DFT results

At the DD-RSH-CAM level, Ni on Y's site in orthorhombic YF3 [Pnma] (remark: this charge state isn't settled) shows a r_min(Ni–F), charge state q = +3 of 1.71 angstrom, a Ni displacement from the ideal lattice site, charge state +3 of 0.70 angstrom, a r_min(Ni–F), charge state q = +1 of 1.83 angstrom, a Ni displacement from the ideal lattice site, charge state +1 of 0.65 angstrom, a r_min(Ni–F), charge state q = 0 of 1.84 angstrom and a Ni displacement from the ideal lattice site, charge state 0 of 0.62 angstrom.